Computed values

1. O vacancy with added H and OH near the interface of amorphous SiO2 on monolayer MoS2, 1.8 Å deep in a-SiO$_2$, measured from interface 1: HSE06+D3(BJ) (remark: one site in one model; shallow levels aren't counted; a lower structure may be missing) stable charge state across the band gap of monolayer MoS$_2$ 0.00 e